DFT results

| Formula | Space group | Case | Theory | Remark | Result |
|---|---|---|---|---|---|
| platinum dialuminide (PtAl2) | Fm-3m | Al_Pt | r2SCAN + dilute-defect thermodynamics with r2SCAN vibrations | not checked against measurements | log₁₀ of the thermal-equilibrium defect concentration per lattice site at 400 °C at exact stoichiometry -10.9; log₁₀ of the thermal-equilibrium defect concentration per lattice site at 400 °C for an 0.2 at.% Al excess -4.4; log₁₀ of the thermal-equilibrium defect concentration per lattice site at 400 °C for an 0.2 at.% Pt excess -14.1 |
| Al6Re | Cmcm | Re_i, mixed Re-Al split interstitial at Al site, most stable configuration found | r2SCAN + dilute-defect thermodynamics with r2SCAN vibrations | not checked against measurements | log₁₀ of the thermal-equilibrium defect concentration per lattice site at 400 °C at exact stoichiometry -18.1; log₁₀ of the thermal-equilibrium defect concentration per lattice site at 400 °C for an 0.2 at.% Al excess -25.1; log₁₀ of the thermal-equilibrium defect concentration per lattice site at 400 °C for an 0.2 at.% Re excess -9.8 |
| zirconium disilicide (ZrSi2) | Cmcm | Zr substituting for Si and paired with an Si self-interstitial, lowest-energy structure identified | r2SCAN + dilute-defect thermodynamics with r2SCAN vibrations | not checked against measurements | log₁₀ of the thermal-equilibrium defect concentration per lattice site at 400 °C at exact stoichiometry -43.0; log₁₀ of the thermal-equilibrium defect concentration per lattice site at 400 °C for an 0.2 at.% Si excess -48.7; log₁₀ of the thermal-equilibrium defect concentration per lattice site at 400 °C for an 0.2 at.% Zr excess -31.5 |
| W5Si3 | I4/mcm | interstitial Si, in an open site, not as a dumbbell, lowest such form found | r2SCAN + dilute-defect thermodynamics with r2SCAN vibrations | not checked against measurements | log₁₀ of the thermal-equilibrium defect concentration per lattice site at 400 °C at exact stoichiometry -36.6; log₁₀ of the thermal-equilibrium defect concentration per lattice site at 400 °C for an 0.2 at.% Si excess -32.7; log₁₀ of the thermal-equilibrium defect concentration per lattice site at 400 °C for an 0.2 at.% W excess -38.0 |
| tantalum trialuminide (Al3Ta) | I4/mmm | Al_Ta, Al3Ti-type structure | r2SCAN + dilute-defect thermodynamics with r2SCAN vibrations | not checked against measurements | log₁₀ of the thermal-equilibrium defect concentration per lattice site at 400 °C at exact stoichiometry -16.8; log₁₀ of the thermal-equilibrium defect concentration per lattice site at 400 °C for an 0.2 at.% Al excess -6.9; log₁₀ of the thermal-equilibrium defect concentration per lattice site at 400 °C for an 0.2 at.% Ta excess -24.2 |
| Al5Mo | R-3c | v_Al, Wyckoff mult. 18, site symm. .2 | RPBE + dilute-defect thermodynamics with r2SCAN vibrations | the same calculation in r2SCAN missed its lab check on diffusion in compounds | log₁₀ of the thermal-equilibrium defect concentration per lattice site at 400 °C at exact stoichiometry -5.4; log₁₀ of the thermal-equilibrium defect concentration per lattice site at 400 °C for an 0.2 at.% Al excess -6.0; log₁₀ of the thermal-equilibrium defect concentration per lattice site at 400 °C for an 0.2 at.% Mo excess -3.4 |
| Al3Lu | Pm-3m | Al vacancy | RPBE + dilute-defect thermodynamics with r2SCAN vibrations | the same calculation in r2SCAN missed its lab check on diffusion in compounds | log₁₀ of the thermal-equilibrium defect concentration per lattice site at 400 °C at exact stoichiometry -8.2; log₁₀ of the thermal-equilibrium defect concentration per lattice site at 400 °C for an 0.2 at.% Al excess -9.9; log₁₀ of the thermal-equilibrium defect concentration per lattice site at 400 °C for an 0.2 at.% Lu excess -5.8 |
| Al2Ca | Fd-3m | interstitial Ca, in an open site, not as a dumbbell, lowest such form found | RPBE + dilute-defect thermodynamics with r2SCAN vibrations | not checked against measurements | log₁₀ of the thermal-equilibrium defect concentration per lattice site at 400 °C at exact stoichiometry -31.0; log₁₀ of the thermal-equilibrium defect concentration per lattice site at 400 °C for an 0.2 at.% Al excess -34.8; log₁₀ of the thermal-equilibrium defect concentration per lattice site at 400 °C for an 0.2 at.% Ca excess -26.2 |
| Ni5Al3 | Cmmm | v_Ni, site multiplicity 4, site symmetry 2mm, a < b | RPBE + dilute-defect thermodynamics with r2SCAN vibrations | the same calculation in r2SCAN missed its lab check on diffusion in compounds | log₁₀ of the thermal-equilibrium defect concentration per lattice site at 400 °C at exact stoichiometry -7.2; log₁₀ of the thermal-equilibrium defect concentration per lattice site at 400 °C for an 0.2 at.% Al excess -6.8; log₁₀ of the thermal-equilibrium defect concentration per lattice site at 400 °C for an 0.2 at.% Ni excess -7.6 |
| NbSi2 | P6222 | interstitial Si, in an open site, not as a dumbbell, lowest such form found | r2SCAN + dilute-defect thermodynamics with r2SCAN vibrations | not checked against measurements | log₁₀ of the thermal-equilibrium defect concentration per lattice site at 400 °C at exact stoichiometry -22.4; log₁₀ of the thermal-equilibrium defect concentration per lattice site at 400 °C for an 0.2 at.% Nb excess -29.7; log₁₀ of the thermal-equilibrium defect concentration per lattice site at 400 °C for an 0.2 at.% Si excess -15.6 |
| Al2Lu | Fd-3m | Al_Lu | RPBE + dilute-defect thermodynamics with r2SCAN vibrations | not checked against measurements | log₁₀ of the thermal-equilibrium defect concentration per lattice site at 400 °C at exact stoichiometry -9.8; log₁₀ of the thermal-equilibrium defect concentration per lattice site at 400 °C for an 0.2 at.% Al excess -2.7; log₁₀ of the thermal-equilibrium defect concentration per lattice site at 400 °C for an 0.2 at.% Lu excess -16.9 |
| tantalum disilicide (TaSi2) | P6_222 | v_Si | r2SCAN + dilute-defect thermodynamics with r2SCAN vibrations | this method missed its lab check on diffusion in compounds | log₁₀ of the thermal-equilibrium defect concentration per lattice site at 400 °C at exact stoichiometry -14.5; log₁₀ of the thermal-equilibrium defect concentration per lattice site at 400 °C for an 0.2 at.% Si excess -20.7; log₁₀ of the thermal-equilibrium defect concentration per lattice site at 400 °C for an 0.2 at.% Ta excess -7.5 |